Calculated properties

Q: What does r2SCAN-L give for lanthanum scandium antimonide (LaScSb) (I4/mmm, tetragonal)?
A: The formation energy is -0.96 eV/atom.

Task: estimate the PBEsol+SOC result for palladium boride (Pd$_{2}$B) (Pnnm, orthorhombic) (uniaxially strained by +2% along [001]).
Answer: density of states within about 0.2 eV of the Fermi level 0.284 states/eV per atom

Task: estimate the HSE06 result for Al$_{2}$SeTe$_{3}$Zn (P1, triclinic).
Answer: computed band gap 2.46 eV

Task: estimate the optB88-vdW result for calcium bismuth iodide (Ca$_{2}$BiI) (R$\bar{3}$m, rhombohedral).
Answer: lowest optical phonon at the zone centre (negative if imaginary) 43.57 cm⁻¹

Q: What does r²SCAN give for gold boride (AuB) (I4/mmm, tetragonal) (remark: without LO-TO splitting)?
A: The highest zone-center phonon frequency is 906 cm-1.

Task: estimate the PET-OMat-S (machine-learned potential) result for AgInSn$_{2}$ intermetallic (P4/mmm, tetragonal) ([100]–[001] shear strain: +2.25%) (remark: without LO-TO splitting).
Answer: highest zone-center phonon frequency 112 cm-1

Q: What does PET-OMat-S (machine-learned potential) give for Ga$_{3}$InP$_{3}$Sb (P3m1, trigonal) ((11$\bar{2}$0) in-plane biaxial strain of +0.8%)?
A: The lowest optical phonon at the zone centre (negative if imaginary) is 37.97 cm⁻¹.

Task: estimate the r2SCAN+D3(BJ) result for Zr2SnS2Se4 (P3m1).
Answer: density 5.086 g/cm³, mean distance to the nearest neighbour 2.640 Å, lattice constant a 3.752 Å, lattice constant c 18.24 Å and mean distance from the Zr site to its 6 nearest neighbours 2.657 Å